Formula & System & Functional & Remark & C_Q(²H) [MHz] & Asymmetry η$_{Q}$ of the quadrupole coupling tensor \\
\hline
amorphous InGaZnO$_{4}$ generated with a cooling rate of 270 K/ps & H atom (neighbours Ga at 1.74 Å (which has 4 O), In at 1.97 Å (4 O); nearest O at 2.45 and 2.50 Å) at an O vacancy holding two H (charge 0; as two H on metals; the missing O was bonded to 2 In and 2 Ga; nearest metals Ga at 1.8 Å, In at 2.1 Å, Ga at 2.4 Å, In at 2.5 Å and In at 3.6 Å) & DFT-r2SCAN & such values missed their lab check, which had only other elements; a learned potential made the glass & 0.068 & 0.06 \\